Calculated properties

1. bare (110)-oriented tungsten surface, surface W atom (bonded to H and 10 W; level with the adsorbate-free surface's top heavy atom) beside intact adsorbed Ta(NMe2)5, adsorbed at an areal density of 0.88/nm²: r²SCAN+rVV10 (remark: partly dissociated, with a bond stretched by over 18%; at best metastable, as a reacted form is lower) d(W–H) 2.21 Å, shortest W–W bond length 2.67 Å, largest bonded W–W distance 3.19 Å